Calculated properties

At the HSE06 on r²SCAN geometries level, the 24 Ga atoms in amorphous Ga-Zn oxide (Ga:Zn = 1:2) (defect-free, quenched sample 3) (remark: such values missed their lab check; a learned potential made the glass) shows a mean size of the quadrupole coupling C_Q of ⁷¹Ga (over all) of 14.6 MHz and a mean size of the quadrupole coupling C_Q of ⁷¹Ga (over the 23 bonded to 4 O) of 15.0 MHz. At the r²SCAN level, the 36 Ga atoms in Ga-Zn-O in the amorphous phase (Ga:Zn at. ratio 1:1) (non-defective cell, melt-quench realization 8) (remark: such values missed their lab check; a learned potential made the glass) shows a mean size of the quadrupole coupling C_Q of ⁷¹Ga (over all) of 13.9 MHz, a mean size of the quadrupole coupling C_Q of ⁷¹Ga (over the 28 bonded to 4 O) of 13.8 MHz and a mean size of the quadrupole coupling C_Q of ⁷¹Ga (over the 8 bonded to 5 O) of 14.3 MHz. At the r²SCAN level, the 36 Ga atoms in In-Ga-O in the amorphous phase (In:Ga at. ratio 1:1) (non-defective cell, melt-quench realization 6) (remark: such values missed their lab check; a learned potential made the glass) shows a mean size of the quadrupole coupling C_Q of ⁷¹Ga (over all) of 17.6 MHz, a mean size of the quadrupole coupling C_Q of ⁷¹Ga (over the 17 bonded to 4 O) of 16.9 MHz and a mean size of the quadrupole coupling C_Q of ⁷¹Ga (over the 17 bonded to 5 O) of 18.0 MHz. According to r²SCAN, the 24 Ga atoms in amorphous multicomponent oxide with In, Ga and Zn cations in a mole ratio of 3:2:1 (non-defective cell, melt-quench realization 4) (remark: such values missed their lab check; a learned potential made the glass) has a mean size of the quadrupole coupling C_Q of ⁷¹Ga (over all) of 17.9 MHz, a mean size of the quadrupole coupling C_Q of ⁷¹Ga (over the 14 bonded to 4 O) of 15.2 MHz and a mean size of the quadrupole coupling C_Q of ⁷¹Ga (over the 10 bonded to 5 O) of 21.6 MHz. According to r²SCAN, the 6 Ga atoms in amorphous In-Ga-Zn oxide (In:Ga:Zn = 10:1:1) (defect-free, quenched sample 6) (remark: such values missed their lab check; a learned potential made the glass) has a mean size of the quadrupole coupling C_Q of ⁷¹Ga (over all) of 16.6 MHz and a mean size of the quadrupole coupling C_Q of ⁷¹Ga (over the 4 bonded to 4 O) of 14.3 MHz.